First-principles data

## orthorhombic ordered In0.4Al0.6As0.6P0.4 (space group Imm2, orthorhombic)
DFT (r2SCAN) results
remark: doubtful: it includes the strain energy of another functional's geometry
excess enthalpy over a mechanical mixture of Imm2 In2Al3P5 and Imm2 In2Al3As5: 3.319 meV/atom